Calculated properties

Formula	Symmetry	Case	Method	Remark	Result
LaCuSb2 (1 0 0)	P4/nmm, tetragonal	8.7 Å film	DFT (PBEsol)	-	surface energy per unit area 0.92 J m⁻²
NaLiH8N6C6O8	P1	-	r2SCAN+D3(BJ)	doubtful: it includes the strain energy of another functional's geometry	ΔHf -0.92 eV per atom
NiPdSi	F-43m	(110) surface, 7.8 Å film	DFT (PBE)	-	E_vac − EF 4.78 eV
polar orthorhombic ZrO2	-	neutral O vacancy (3-fold site), 24-atom cell, O-rich	r2SCAN meta-GGA	-	defect formation enthalpy ΔHf 6.56 eV
OsSbSe	P21/c, monoclinic	-	DFT (PBEsol)	-	closest atom–atom distance 2.446 angstrom
ordered NiGe0.5Si0.5	P21/m, monoclinic	-	RPBE	-	density of electronic states g(E) within roughly 0.2 eV on either side of the Fermi level 0.289 states/eV per atom
SrCuNiAs2	I-4m2, tetragonal	-	MACE-MPA-0 (machine-learned potential)	-	average volume per atom 18.5 Å³/atom
ordered TiSi0.5Ge0.5	Pmmm, orthorhombic	-	SCAN	-	computed band gap Eg 0.00 eV